{"formula": "Ge", "case": "substitutional Cu impurity (Cu_Ge), at the measured lattice, charge -1, spin 1, about C3v symmetry, nucleus: Ge with 1 Cu at 2.31 Å and 3 Ge at 2.45 Å, 2.31 Å from the atom with the most spin", "xc": "HSE06", "remark": "the ground state is unsure; probably depends on the cell's size; sensitive to the k-mesh; rough, as it's sensitive to the k-mesh; the isotropic part lacks core polarization", "germanium-73 hyperfine tensor eigenvalue closest to zero [MHz]": 5.59, "⁷³Ge A-tensor principal component (second largest in magnitude) [MHz]": 5.59, "germanium-73 hyperfine interaction along the principal axis of strongest coupling [MHz]": 5.65}